Simulation summary

compound & system & method & remark & vertical level above valence band of In0.5Ga0.5As (charge 0 to -1) [eV] & relaxation energy after the vertical transition (charge 0 to -1) [eV] & vertical level above valence band of In0.5Ga0.5As (charge -1 to 0) [eV] & relaxation energy after the vertical transition (charge -1 to 0) [eV] & mass-weighted displacement ΔQ between the charge states (0/-1) [amu^½ Å] \\
\hline
In-for-P substitution near the interface of pseudomorphic In0.5Ga0.5As on InP(001) & 5.2 Å into the InP from interface 1, at a site bonded to 4 In & HSE06 hybrid DFT & one site in one model; this method missed its lab check & 0.69 & 0.22 & 0.26 & 0.21 & 3.6 \\